crystal & symmetry & system & method & remark & result \\
\hline
cubic VC & Fm$\bar{3}$m & O diffusing interstitially, O_C at rest (C ejected), p(O$_2$) = 1 bar, infinite dilution, compound formation suppressed & RPBE + harmonic transition-state theory on rescaled r²SCAN geometries and vibrations & not checked against measurements; run without spin, though r2SCAN would give the crystal moments; a lower path may have been missed & log10 P (permeability in atoms/m/s, T = 100 °C) -37.1; log10 P (permeability in atoms/m/s, T = 400 °C) -12.3; log10 P (permeability in atoms/m/s, T = 800 °C) -0.8 \\
bixbyite In$_2$O$_3$ & - & O–Si defect pair ($\mathrm{O_{i}}$–$\mathrm{Si_{In}}$), charge -1, C1 symmetry, local vibrational mode: the 4th highest of 6 found about its light atoms, mainly a stretch of O-Si & r²SCAN & its lab check passed, but had no case like this; further local modes may be missing & vibrational frequency in the harmonic approximation 801 cm-1; ω$_{harm}$ (defect ²⁸Si → ³⁰Si) 797 cm-1; harmonic LVM frequency with one ¹⁶O located 1.66 Å from the defect Si replaced by ¹⁸O 775 cm-1 \\
hydroxylated α-Al2O3(0001), with 15.3 bridging OH per nm² & - & Al atom (in C4H10AlO; bonded to O and C, and to 3 O of the surface) of the adsorbed product of the step O-H* + AlMe2(OiPr) → O-AlMe(OiPr)* + CH4, coverage 0.73 per nm² & HSE06 ΔSCF on r²SCAN+rVV10 geometries & not checked against measurements; the product may have lower forms & Al 2p3/2 XPS chemical shift with respect to Al bound to O and 2 C in gas-phase dimethylaluminium isopropoxide -1.96 eV \\
gas-phase dissociation HfCl3(hmds)⁺ → HfCl2(hmds) + Cl⁺ & - & hmds: bis(trimethylsilyl)amido & ωB97M-V//ωB97X-D3(BJ) & not checked against measurements & energy of dissociation at 0 K 9.47 eV \\
polar Pca2₁ phase of Hf$_{0.5}$Zr$_{0.5}$O$_2$ with 3.12 cat.% Ba and compensating vacancies on 1.56% of O sites & - & 0% biaxial strain relative to the polar phase's (001) plane, lowest-energy orientation for this phase, one Zr$_{16}$Hf$_{15}$BaO$_{63}$ SQS cell & HSE06 on r²SCAN+rVV10 geometries & not checked against measurements & total energy relative to the ferroelectric orthorhombic (Pca2_1) film 0.0 meV per formula unit \\
wurtzite AlN & - & Ti–Si defect pair (TiAl–SiAl), spin-1 center in the 0 charge state, symmetry close to C1 & HSE06 & - & integrated spin density summed over all Al sites 0.15 electrons; integrated spin density summed over all N sites 0.24 electrons; integrated spin density summed over all Si sites 0.01 electrons; integrated spin density summed over all Ti sites 1.60 electrons \\
Sc$_2$O$_3$ in non-crystalline form & - & one Ar atom, deepest energy well in a single cell, centered 1.22 Å from the closest atom of the undisturbed matrix, with a closest contact of 2.65 Å between Ar and O & r²SCAN on r²SCAN+rVV10 geometries & not checked against measurements; a learned potential made the glass; bonds of the glass change & gas insertion energy E$_{ins}$ (w.r.t. the free gas, negative for binding) 2.24 eV \\
added Ag atom in a-In$_2$O$_3$ & - & charge q = +1, E$_F$ − E$_{VBM}$ = E$_g$/2, mean of the per-cell minimum-energy sites & DD-PBE0 on r²SCAN geometries & not checked against measurements; a learned potential made the glass & solution energy relative to a free Ag atom -2.11 eV \\
bare Ge(100) p(2×2) surface with tilted dimers & - & C atom (in CH3In; bonded to 3 H and In) of the adsorbed product of the step InMe2* → InMe* + Me* (earlier: InMe3 dissociates at its bond to Me), coverage = 0.78/nm2 & r²SCAN+rVV10 & the product may have lower forms & r(C-H) 1.09 Å; r(C-In) 2.17 Å; vertical offset Δz from the highest non-H atom of the pre-adsorption surface 2.3 Å \\
amorphous In-Ga-Zn oxide (In:Ga:Zn = 10:1:1) & - & O atom (bonded to 3 In; to 4 In without the defect; 3.91 Å from the defect) at interstitial H (charge +1; as a hydroxyl; nearest metals In at 2.4 Å, In at 2.6 Å, In at 2.7 Å, In at 2.8 Å and In at 3.1 Å) & r²SCAN & not checked against measurements; a learned potential made the glass; without the cell's charged background, about 0.2 eV higher per unit of positive charge; with the core hole its sign may differ & initial-state ΔBE(O 1s) vs. the O mean in the defect-free film 0.05 eV; initial-state ΔBE(O 1s) vs. the same atom without the defect -0.08 eV \\
HfO$_2$ with an interfacial layer of SiO$_2$ on Si$_{0.75}$Ge$_{0.25}$(001) strained to match silicon & - & Si atom (bonded to 1 H at 1.49 Å, 2 O at 1.63 Å and 1 Ge at 2.46 Å; bonded to the added H; 0.5 Å into the amorphous SiO2 from the Si0.75Ge0.25/SiO2 interface at the channel's upper face) at interstitial H (charge 0; spin moment 1 μB; 1.4 Å into the amorphous SiO2 from the Si0.75Ge0.25/SiO2 interface at the channel's upper face) in a stack & HSE06 & one small model of the interface; the alloy is an ordered stand-in & IAO partial charge on Si in the ground state 1.17 e \\
α-cristobalite SiO2(101) with 4.9 single silanols per nm² & - & reaction O-Zr(NMe2)3* + H2 → O-ZrH(NMe2)2* + HNMe2 (co-reactant's ligand exchange; following O-H* + Zr(NMe2)4 → O-Zr(NMe2)3* + HNMe2; the grafted Zr is bonded to one O and one OH of the surface), 1.63 nm² cell & RPBE//r²SCAN+rVV10 & not checked against measurements; the starting surface has a lower form & energy change on reactant adsorption (adsorbed minus separated) 0.04 eV; E(separated products) − E(separated reactants) 0.50 eV; reaction energy from separated reactants to separated products at the most favorable site found 0.33 eV; reaction energy ΔE$_r$ before product desorption, referenced to the separated reactants 0.20 eV; gaseous product desorption energy 0.30 eV \\
gaseous ScEt3⁻ & - & doublet, rearranged, anion of: triethylscandium & ωB97X-D3(BJ) & - & shortest Sc–C interatomic distance 2.241 Å \\
bare Ta(110) slab & - & C atom (bonded to 3 H and C) of intact adsorbed EtSH, coverage = 0.81/nm2 & r²SCAN ΔSCF on r²SCAN+rVV10 geometries & not checked against measurements; at best metastable, as a reacted form is lower; a charge-transfer final state, so the main line may lie higher & core-level C 1s binding-energy shift (relative to C bonded to 3 H and C in gaseous EtSH, after adding the adsorbate-free surface's work function) -0.84 eV; final-state (screening) part of the C 1s shift (relative to C bonded to 3 H and C in gaseous EtSH, after adding the adsorbate-free surface's work function) -1.97 eV \\
amorphous Si$_2$N$_2$O surface with 1.7 NH$_2$/nm², 3.4 OH/nm² and 3.4 NH/nm² & - & etch step (*NH)2(*O)Si(OH) + HF(g) + NH3(g) → (*NH)2(*O)SiF + H2O(g) + NH3(g) (HF replacing OH, with NH3 as the proton's relay), 1.18 nm² slab cell, reaction at the Si with starting bonds of 1.62 and 1.66 Å to O and 1.70 and 1.73 Å to N, of which the 1.62 Å one is cleaved & HSE06-D3(BJ)//r²SCAN+rVV10 & r2SCAN+rVV10 missed its lab check on barriers; a higher saddle may lie on the way; its edge-sharing tetrahedra may be unusually reactive; one patch of a glass that a learned potential made; one site of one small amorphous model; the saddle covers only a later part of the step; the saddle covers only part of the step; the surface is metastable, as it has a lower form & E$_a$,rev (from adsorbed products) 0.74 eV \\
tetragonal P4mm PbTiO$_3$(001) ferroelectric capacitor with Pt(001) electrodes under short-circuit boundary conditions & - & PbO-terminated, 17 cation planes thick, fcc Pt electrodes lattice-matched to the film, sharp monodomain model, top interface's terminal cations fully replaced by Ba, P pointing up, toward the top interface & TASK on r²SCAN+rVV10 geometries & not checked against measurements; carriers spilled into the film in r2SCAN+rVV10, so barriers and fields reflect a pinned band edge, not the interface & out-of-plane E-field in the film (negative if depolarizing) -4.4 MV/cm \\